Calculated properties

At the r2SCAN+rVV10 level, a surface Ti atom (bonded to 5 N, and to F of the adsorbate; 0.1 Å above the adsorbate-free surface's top heavy atom; one of 3 alike) beside reacted NF3 (split into N (on N and Ti) and 3 × F (on Ti)) on clean (100) surface of TiN (areal coverage of 0.86 per square nanometer) (remark: other products may be lower) shows a min. Ti-N bond distance of 2.06 Å, a largest bond length d(Ti–N) of 2.29 Å and a Ti–F bond length to the adsorbate of 1.80 Å.